Calculations on trigonal CrRhGa (No. 156) with GGA-PBEsol (remark: doubtful) yield an incompressibility of 182 GPa.
Calculations on trigonal Nb4Ge2BC (No. 149) with GGA-PBEsol yield a volume per atom of 14.3 Å³ per atom.
Calculations on Mo (Fm-3m) with r²SCAN-L yield a DOS near E_F (about ±0.2 eV) of 1.301 states/eV per atom, an average v_F of 5.247 10⁵ m/s and a ΔE vs. BCC of 443.6 meV atom⁻¹.
With GGA-PBEsol, we obtain for rhombohedral Cu3AuS2 (No. 155) (+1.5% uniaxial strain along [0001]) an electron effective mass m* of 0.56 m0.
With HSE, we obtain for monoclinic Li2CrBr4 (No. 12) (+1.6% biaxial strain in the (010) plane, other dimensions held) an electron effective mass m* of 1.70 m0.
With GGA-PBEsol, we obtain for hexagonal GdH3 (No. 194) (-2% biaxial strain in the (0001) plane) a net magnetic moment μ of 1.75 μB/atom.
Calculations on RhNiPt2Al4 (Imm2) (-2.4% uniaxial strain along [010]) with HSEsol yield a DOS near E_F (about ±0.4 eV) of 0.323 states/eV per atom.
With PET-OMAD-S+D3(BJ) (machine-learned potential), we obtain for tetragonal CuInGeS4 (No. 82) a formation energy per atom of -0.52 eV atom⁻¹.
Calculations on L10 NiFe (No. 123) (+1.12% shear strain between [100] and [001]) with GGA-PBEsol yield an average distance from each atom to its closest neighbor of 2.467 Å, a shortest bond length from Ni to its first coordination sphere of 2.467 Å and a first-shell Ni bond distance (max.) of 2.493 Å.
Calculations on Nb11Ta (Cmmm) with vdW-DF3-opt2 yield a volume per atom of 17.8 Å³ per atom.
Calculations on tetragonal Zr4N2O5 (No. 108) (+2% biaxial strain in the (110) plane, other dimensions held) with r²SCAN yield an average distance from each atom to its closest neighbor of 2.179 Å, a shortest bond length from O to its first coordination sphere of 2.159 Å and a first-shell O bond distance (max.) of 2.341 Å.
With GGA-PBEsol, we obtain for monoclinic Mn4As3 (No. 12) (remark: not the ground state) a DOS near E_F (about ±0.4 eV) of 0.944 states/eV per atom, a near-E_F spin polarization of -14.84 % and a largest local spin magnetic moment μ_spin of 2.603 Bohr magnetons.